Compound & Space group & Functional & Remark & Result \\
\hline
K2 Mg1 Si1 Te4 & I-4, #82 & r²SCAN & doubtful: the cell is unstable against strain in DFT & elastic constant C11 45.24 GPa; elastic constant C12 15.32 GPa; elastic constant C13 14.08 GPa; elastic constant C33 18.09 GPa; elastic constant C44 8.94 GPa \\
Cl1 K1 Li2 Se1 & I4mm, #107 & PET-OMAD-S (machine-learned potential) & doubtful: the cell is unstable against strain in DFT & elastic constant C11 48.64 GPa; elastic constant C12 4.70 GPa; elastic constant C13 8.57 GPa; elastic constant C33 28.76 GPa; elastic constant C44 -1.92 GPa \\
Au1 Cd2 Ga1 & R3m, #160 & PET-OMAD-S (machine-learned potential) & - & elastic constant C11 77.53 GPa; elastic constant C12 74.97 GPa; elastic constant C13 46.21 GPa; elastic constant C33 72.58 GPa; elastic constant C44 1.87 GPa \\
Al4 As2 Ga1 N3 & R3m, #160 & MACE-MPA-0 (machine-learned potential) & - & elastic constant C11 128.1 GPa; elastic constant C12 47.05 GPa; elastic constant C13 24.60 GPa; elastic constant C33 115.0 GPa; elastic constant C44 -3.26 GPa \\
Br1 F2 Li1 & R-3m, #166 & GGA-PBEsol & doubtful: the cell is unstable against strain in DFT & elastic constant C11 39.80 GPa; elastic constant C12 31.47 GPa; elastic constant C13 20.79 GPa; elastic constant C33 121.6 GPa; elastic constant C44 -28.55 GPa \\
Al2 Ni1 Rh1 & I-4m2, #119 & MACE-MPA-0 (machine-learned potential) & - & elastic constant C11 189.1 GPa; elastic constant C12 226.5 GPa; elastic constant C13 119.3 GPa; elastic constant C33 264.1 GPa; elastic constant C44 55.75 GPa \\
Ag1 Pt1 Zn2 & Fm-3m, #225 & PET-OMAD-S (machine-learned potential) & - & elastic constant C11 144.7 GPa; elastic constant C12 145.4 GPa; elastic constant C44 74.43 GPa \\
Au5 Ba1 Zn1 & I-4m2, #119 & GGA-PBEsol & - & elastic constant C11 110.4 GPa; elastic constant C12 115.7 GPa; elastic constant C13 76.91 GPa; elastic constant C33 172.3 GPa; elastic constant C44 22.19 GPa \\
Au1 Cu3 In1 Sn1 & P3m1, #156 & GGA-PBEsol & doubtful: the cell is unstable against strain in DFT & elastic constant C11 128.9 GPa; elastic constant C12 129.9 GPa; elastic constant C13 80.01 GPa; elastic constant C33 180.7 GPa; elastic constant C44 2.98 GPa \\
Ba2 Fe1 Lu1 O6 & Fm-3m, #225 & SevenNet-0 (machine-learned potential) & not the ground state & elastic constant C11 20.58 GPa; elastic constant C12 141.5 GPa; elastic constant C44 54.13 GPa \\
B1 Ba3 N3 & P4/mmm, #123 & GGA-PBEsol & doubtful: the cell is unstable against strain in DFT & elastic constant C11 100.2 GPa; elastic constant C12 37.34 GPa; elastic constant C13 41.15 GPa; elastic constant C33 136.7 GPa; elastic constant C44 -6.98 GPa \\
Ti3Zn2Ga & P-3m1 & GGA-PBEsol & doubtful: the cell is unstable against strain in DFT & elastic constant C11 225.0 GPa; elastic constant C12 101.0 GPa; elastic constant C13 58.40 GPa; elastic constant C33 265.1 GPa; elastic constant C44 23.59 GPa \\
Rb2KIrBr6 & Fm-3m & PET-OMAD-S (machine-learned potential) & - & elastic constant C11 42.70 GPa; elastic constant C12 5.07 GPa; elastic constant C44 -0.45 GPa; highest zone-centre vibration of the computed cell 236.0 cm⁻¹ \\
InFBrI & R3m & SevenNet-l3i5+D3(BJ) (machine-learned potential) & doubtful: the cell is unstable against strain in DFT & elastic constant C11 48.42 GPa; elastic constant C12 61.80 GPa; elastic constant C13 11.30 GPa; elastic constant C33 28.18 GPa; elastic constant C44 4.43 GPa \\
Ca1 Co1 F6 & R-3m, #166 & PET-OMat-S (machine-learned potential) & doubtful: the cell is unstable against strain in DFT & elastic constant C11 25.05 GPa; elastic constant C12 78.28 GPa; elastic constant C13 52.65 GPa; elastic constant C33 148.8 GPa; elastic constant C44 13.73 GPa \\
B2 Ga1 In1 N4 & R3m, #160 & PET-MAD-S 1.6 (machine-learned potential) & - & elastic constant C11 224.5 GPa; elastic constant C12 258.8 GPa; elastic constant C13 111.1 GPa; elastic constant C33 636.8 GPa; elastic constant C44 71.61 GPa \\
Cr1 Ga2 & P6/mmm, #191 & MACE-MPA-0 (machine-learned potential) & - & elastic constant C11 113.7 GPa; elastic constant C12 116.1 GPa; elastic constant C13 28.09 GPa; elastic constant C33 100.5 GPa; elastic constant C44 35.69 GPa \\
Cs1 Nb1 O3 & R3m, #160 & vdW-DF2 & doubtful: the cell is unstable against strain in DFT & elastic constant C11 119.2 GPa; elastic constant C12 33.74 GPa; elastic constant C13 5.16 GPa; elastic constant C33 121.8 GPa; elastic constant C44 5.04 GPa \\
Pd1 Sn1 Te1 & F-43m, #216 & SevenNet-l3i5 (machine-learned potential) & - & elastic constant C11 106.1 GPa; elastic constant C12 73.55 GPa; elastic constant C44 -3.56 GPa \\
TiCoAgCu & F-43m & EAM (force field) & - & elastic constant C11 104.1 GPa; elastic constant C12 126.6 GPa; elastic constant C44 53.94 GPa \\
Hf1 Na2 O6 W1 & R-3, #148 & GGA-PBEsol & - & elastic constant C11 240.9 GPa; elastic constant C12 76.38 GPa; elastic constant C13 84.09 GPa; elastic constant C33 227.1 GPa; elastic constant C44 -0.32 GPa \\
InAgSSe & R-3m & MACE-MPA-0 (machine-learned potential) & - & elastic constant C11 11.32 GPa; elastic constant C12 78.43 GPa; elastic constant C13 6.04 GPa; elastic constant C33 10.59 GPa; elastic constant C44 5.76 GPa \\
Ag1 Cu1 In1 Pd1 & P4mm, #99 & PET-OMAD-S (machine-learned potential) & doubtful: the cell is unstable against strain in DFT & elastic constant C11 107.2 GPa; elastic constant C12 126.3 GPa; elastic constant C13 110.2 GPa; elastic constant C33 156.8 GPa; elastic constant C44 40.69 GPa \\
Cl1 F2 Li1 & P6$_3$/mmc, #194 & PET-MAD-S 1.6 (machine-learned potential) & doubtful: the cell is unstable against strain in DFT & elastic constant C11 51.53 GPa; elastic constant C12 15.33 GPa; elastic constant C13 21.12 GPa; elastic constant C33 163.3 GPa; elastic constant C44 -9.52 GPa \\
Mo2AlC & R-3m & PET-OMat-S (machine-learned potential) & - & elastic constant C11 247.6 GPa; elastic constant C12 74.82 GPa; elastic constant C13 143.5 GPa; elastic constant C33 272.5 GPa; elastic constant C44 -8.91 GPa \\
Au1 Ga1 Pd2 Sn1 & P3m1, #156 & GGA-PBEsol & doubtful: the cell is unstable against strain in DFT & elastic constant C11 163.6 GPa; elastic constant C12 124.5 GPa; elastic constant C13 92.31 GPa; elastic constant C33 210.5 GPa; elastic constant C44 -31.55 GPa \\
Ag2 Y1 Zn2 & I4/mmm, #139 & SevenNet-l3i5 (machine-learned potential) & - & elastic constant C11 79.30 GPa; elastic constant C12 87.01 GPa; elastic constant C13 65.58 GPa; elastic constant C33 111.6 GPa; elastic constant C44 25.81 GPa \\
Au2 Cu1 In2 Sn1 & R3m, #160 & PET-MAD-S 1.6 (machine-learned potential) & - & elastic constant C11 93.65 GPa; elastic constant C12 67.30 GPa; elastic constant C13 64.69 GPa; elastic constant C33 108.4 GPa; elastic constant C44 0.80 GPa \\
PtRhB2 & I-4m2 & PET-MAD-S 1.6 (machine-learned potential) & doubtful: the cell is unstable against strain in DFT & elastic constant C11 311.9 GPa; elastic constant C12 312.5 GPa; elastic constant C13 102.6 GPa; elastic constant C33 203.4 GPa; elastic constant C44 23.62 GPa \\
Al4 Mo1 & I4/m, #87 & GGA-PBEsol & doubtful: the cell is unstable against strain in DFT & elastic constant C11 124.4 GPa; elastic constant C12 169.6 GPa; elastic constant C13 93.17 GPa; elastic constant C33 201.8 GPa; elastic constant C44 50.10 GPa \\
Al1 Mo1 Ni1 Ru1 & F-43m, #216 & HISS & doubtful: the cell is unstable against strain in DFT & elastic constant C11 137.1 GPa; elastic constant C12 280.6 GPa; elastic constant C44 112.7 GPa \\
Au1 Bi1 Sn1 & F-43m, #216 & PET-OMAD-S (machine-learned potential) & - & elastic constant C11 86.07 GPa; elastic constant C12 56.95 GPa; elastic constant C44 -5.18 GPa \\